Computed values

| Crystal | Space group | System | Method | Remark | Result |
|---|---|---|---|---|---|
| monoclinic HfO2 | - | Cu_{i}–La_{Hf} pair, charge +1, spin 1/2, about C1 symmetry, nucleus: O with 1 Cu at 1.91 Å, 2 Hf at 2.06 to 2.17 Å and 1 La at 2.34 Å, 1.91 Å from the atom with the most spin | r²SCAN on HSE06 geometries | - | ¹⁷O CQ -4.25 MHz; spin-up minus spin-down electron count in the atom's Voronoi cell 0.101 electrons |
| amorphous Ga-Zn oxide (Ga:Zn = 2:1) | - | O atom (bonded to 2 Ga and 1 Zn; 3.15 Å from the defect) at an O vacancy holding one H (charge -1; as H on metal; the missing O was bonded to 3 Ga; nearest metals Ga at 1.5 Å, Ga at 1.7 Å, Ga at 2.1 Å, Zn at 3.6 Å and Ga at 3.6 Å) | r²SCAN | not checked against measurements; a learned potential made the glass; metals trap two of the electrons; without the cell's charged background, about 0.2 eV higher per unit of positive charge; with the core hole its sign may differ | initial-state O 1s core-level shift (CLS) from the mean O binding energy in the defect-free film -0.18 eV; initial-state O 1s core-level shift (CLS) from the same atom's binding energy in the pristine structure -0.45 eV |
| aqueous conversion of [NiCl4(H2O)2]⁻ (octahedral, doublet) to [NiCl4]⁻ (tetrahedral, quartet) | - | stoichiometry completed with H₂O(l) | ωB97M-V/SMD//B3LYP-D4 with no outer waters | not checked against measurements | standard Gibbs free energy change at 25 °C -10.7 kJ mol⁻¹ |
| an As dangling bond (backed by one As, one Ga and one In) near the interface of Al2O3 on As-terminated In0.5Ga0.5As(001) | - | 1.4 Å into the In0.5Ga0.5As from interface 2, the lower As-terminated (001) face of In0.5Ga0.5As against Al2O3, total charge 0, reaction: among the atoms of As-H + HCl, a step that breaks As-H, As-H and Ga-As and forms As-As and H-H | RPBE + transition-state theory with a kT/h prefactor | one path at one site in one model; a more direct path may be much lower; not checked against measurements | base-10 logarithm of the zero-point-corrected forward rate in s⁻¹ at 125 °C -5.0; base-10 logarithm of the zero-point-corrected forward rate in s⁻¹ at 400 °C 2.5; decadic logarithm of the ZPVE-corrected rate constant of the reverse reaction in s⁻¹ at 125 °C 3.6; decadic logarithm of the ZPVE-corrected rate constant of the reverse reaction in s⁻¹ at 400 °C 7.6 |
| h-BN | - | V_{B}–N_{B} pair, at the measured lattice, charge -2, spin 1/2, about C1 symmetry, nucleus: N with 3 B at 1.43 to 1.46 Å, 2.85 Å from the atom with the most spin | HSE | - | nitrogen-14 hyperfine interaction tensor eigenvalue closest to zero -0.74 MHz; ¹⁴N principal hyperfine coupling constant (middle by magnitude) -1.17 MHz; A(¹⁴N) principal value (largest in magnitude) 4.10 MHz; core-polarization contribution to the ¹⁴N isotropic hyperfine coupling constant -1.69 MHz |
| a-SiO2 with 4.1 surface OH sites per nm² | - | band of the Si-O stretch of O bonded to Hf and Si (the higher in wavenumber of 2 such; one mode per cell) at the reacting site after the step (O)2Hf(NEtMe)2* + H2O → (O)2Hf(NEtMe)(OH)* + HNEtMe (earlier: Hf(NEtMe)4 binds at O-H and loses NEtMe as HNEtMe, then the grafted group loses NEtMe as HNEtMe to another O-H), in-plane cell area of 1.5 nm² | r²SCAN+rVV10 | one small patch, and a learned potential made the glass; the product may have lower forms | mean bond distance of the stretching bonds 1.605 Å; Cartesian spring constant between the bonded atoms along the internuclear axis 26.8 eV/Å²; band composition (share of the assigned motion) 42 % |
| abstraction reaction RuCl4 + CH3 → RuCl3 + CH3Cl in the gas phase | - | - | PBE0-D3(BJ)//ωB97X-D3(BJ) | the same calculation in ωB97M-V missed its lab check on activation energies; a ground state's spin is unsure | ΔH‡ for the quartet channel at T = 298 K referenced to the isolated reactants -51.2 kJ mol⁻¹ |
| amorphous InZnO_x (In/Zn = 1/5) | - | In atom (bonded to 5 O; 2.91 Å from the defect) at interstitial H (charge +1; as a hydroxyl; nearest metals Zn at 2.3 Å, Zn at 2.4 Å, In at 2.5 Å, In at 2.7 Å and Zn at 2.9 Å) | r²SCAN | such values missed their lab check, which had only other elements; a learned potential made the glass | ¹¹⁵In quadrupolar coupling constant C_Q 282 MHz; electric field gradient asymmetry parameter 0.62 |
| β-ZrF4(-111) slab | - | reaction ZrBr3* + F* + HBr(g) → ZrBr4* + HF(g) at a top Zr atom (originally bonded to 6 F), surface area of 1.80 nm² per cell | r²SCAN+rVV10 | not checked against measurements; a state may be metastable | ligand uptake energy (negative = exothermic) 0.86 eV |
| polar orthorhombic (Pca21) Hf0.5Zr0.5O2 with Y on 12.5% of the cation sites and Mo on 6.25% of the cation sites | - | stress-free, one quasi-random Hf13Zr13Y4Mo2O64 cell, lowest unconstrained path found for polarization reversal in 32 formula units | HSE06 on r²SCAN+rVV10 geometries | the saddle is unconfirmed | calculated E_gap (at the transition state) 3.26 eV |
| ordered Hf0.5Zr0.5O2 | Pc | Sc_{Hf}–F_{O} pair, polar orthorhombic phase, Hf and Zr in alternate (001) planes, charge -1, spin 1/2, on the O site with 2 Hf and 1 Zr at a mean 2.11 Å, about C1 symmetry, nucleus: Sc with 6 O at 2.11 to 2.34 Å and 1 F at 2.13 Å, part of the defect, 3.97 Å from the atom with the most spin | HSE | not checked against measurements | e²qQ/h of ⁴⁵Sc 12.7 MHz; asymmetry parameter η 0.41 |
| indium gallium zinc oxide InGaZnO4 | P2/m | vanadium-for-Ga substitution, Ga and Zn ordered in rows, charge 0, spin 1, about Cs symmetry, nucleus: O with 1 Ga at 1.88 Å, 1 V at 1.93 Å and 1 Zn at 2.00 Å, 1.93 Å from the atom with the most spin, mean of 2 alike | PBEsol on HSE06 geometries | - | ¹⁷O isotropic hyperfine coupling constant 1.13 MHz; ¹⁷O anisotropic hfi parameter (A∥ − a)/2 -2.16 MHz; ¹⁷O CQ 4.39 MHz; spin-up minus spin-down electron count in the atom's Voronoi cell 0.020 electrons |
| (110) face of bare tantalum | - | ordered monolayer of the alkyne C14H26 (R-C≡CH → RCC* + ½ H2, R = dodecyl), 3.72 × 10¹⁴ molecules/cm², 2 per cell | rev-vdW-DF2 | not checked against measurements | ΔE_rxn per molecule (vs uncoated surface + gas, negative if favourable) -4.94 eV; energy change per unit area on reaction of the gas with the uncoated surface (negative if energy is released) -18.4 eV/nm²; substrate work function before coating 5.06 eV |
| P GB diffusion in bcc Mo (along the Σ3(112)[1-10] STGB) | - | - | RPBE | the same calculation in r2SCAN missed its lab check | substitutional P energy relative to the most stable P site there 0.00 eV; energy of the P–vacancy pair on the Mo lattice sites above the P ground-state configuration there 2.14 eV; energy of the P interstitial/interstitialcy relative to the lowest-energy P configuration there 1.74 eV |
| SiH2Br2 surface species on tetragonal MoSi2(110) with Mo and Si in the outermost layer | - | - | detailed balance with unit sticking on r²SCAN+rVV10//rev-vdW-DF2 | the same calculation in rev-vdW-DF2 missed its lab check on binding energies; some starts fell apart, so it may be short-lived | log10 of the desorption rate constant in s⁻¹ at 200 °C -5.0; log10 of the desorption rate constant in s⁻¹ at 300 °C -1.3; log10 of the desorption rate constant in s⁻¹ at 400 °C 1.3 |
| reaction Ir(acac)(CO)2* + O* → Ir(acac)(CO)* + CO2* on Ir(100) | - | acac: acetylacetonate | harmonic transition-state theory on r²SCAN+rVV10//rev-vdW-DF2 | the same calculation in rev-vdW-DF2 missed its lab check on barriers; only an estimate, as no saddle converged | log10(kf/s⁻¹) at 200 °C, per site at unit coverages -0.1; log10(kf/s⁻¹) at 300 °C, per site at unit coverages 2.1; log10(kf/s⁻¹) at 400 °C, per site at unit coverages 3.6; base-10 logarithm of the per-site reverse rate constant in s⁻¹ at 300 °C and unit coverages 3.3 |
| NH2 on a fluorinated rutile GeO2(110) slab with 5.6 terminal and 5.6 bridging F per square nanometre | - | non-dissociative adsorption, θ = 0.93 nm⁻² | r²SCAN+rVV10 | - | smallest interatomic distance between non-bonded adsorbate H and surface F atoms 2.28 Å; largest change in N–H bond distance upon adsorption -0.001 Å |
| OsAl | Pm-3m | free-standing 1.06 nm thick (110) film, 5 atomic layers | RPBE on rescaled r²SCAN geometries | this method missed its lab check on elements' work functions | WF 4.75 eV |
| H3O⁺-mediated Si–O bond hydrolysis in Si(CH3)(OH)2–OH (low-k SiCOH cluster model) in aqueous solution | - | 1 M etchant, 3 more waters treated explicitly, associative channel | PBE0-D3(BJ)/SMD//B3LYP-D4 | this method missed its lab check; in ωB97M-V/SMD it lies below a neighboring minimum, so is no barrier from that side; probably too high, as the hydronium must stay beside the bond | Gibbs free energy difference ΔG at 25 °C of transition state 1 (Si-O formation accompanied by H transfer) with respect to the sum of the isolated reactants 72.4 kJ mol⁻¹; free energy of the second transition state (Si–O bond breaking and hydrogen transfer) with respect to the isolated reactants at 25 °C 69.3 kJ mol⁻¹ |
| gallium phosphide GaP | - | Zn_{Ga}–Si_{Ga} pair, charge state 0, Cs symmetry | PBEsol at r²SCAN's lattice | - | Si–P separation averaged over 4 neighbours of the defect's silicon atom (64-site supercell, single-k-point sampling) 2.291 Å |
| MoF6 adsorbed on Ge(100)-(2×1) with one OH and one H per dimer, all OH on the same side of the row | - | non-dissociative adsorption, θ = 0.78 nm⁻² | r²SCAN+rVV10 | the gap nearly closes, so it's sensitive to the cell and method | net Bader charge of the adsorbate -0.37 e; vacuum level shift upon adsorption 0.77 eV |
| aluminum nitride AlN | - | H_{i}–Ti_{Al} pair, total magnetic moment 0 μB for q = +2 and 1 μB for q = +1, metastable configuration at q = +2 | HISS | one charge is never the lowest (negative U); the pair isn't bound at some charges; such values missed their lab check | vertical emission energy for radiative capture of an electron by the defect in charge state +2 2.97 eV; vertical photoionization energy for electron emission from charge state +1 4.99 eV; Eem for hole capture at q = +1 (vertical, if radiative) 1.62 eV; vertical optical ionization energy, hole to the valence band, initial charge state +2 3.65 eV |
| Al(CH2CHCH2)(C2H5) on Al-terminated Ni2Al3(10-11) | - | - | rev-vdW-DF2 | this method missed its lab check | formation energy referenced to solid Al and gas-phase CH4 and H2 2.82 eV |
| zirconium nitride ZrN | Fm-3m | vacancy-mediated migration of Pd, N-substitutional, in a pair with V_N, rich limits at Δμi = 0 or zero vacancy formation energy, whichever is reached first, without other compounds | optB86b-vdW on r²SCAN geometries | the same calculation in r2SCAN missed its lab check; diffusion in real samples may be far faster | activation energy for diffusion including vacancy formation in the zirconium-rich limit 3.38 eV; activation energy for diffusion including vacancy formation in the nitrogen-rich limit 6.20 eV |